Simulation summary

When trigonal Ga2PAs (space group P3m1) (+3% biaxial strain in the (0001) plane) is calculated with r2SCAN, the orientationally averaged effective hole mass (harmonic average) is 0.179 m_e, the E(ε) − E(0) is 20.81 meV per atom and the average in-plane normal stress (+ tensile, − compressive) is 5.013 GPa. When a sheet of Sb4Se5S (-0.8% uniaxial strain in its plane, at right angles to a shortest lattice vector) is calculated with PBEsol (remark: doubtful), the orientationally averaged effective hole mass (harmonic average) is 0.894 m_e.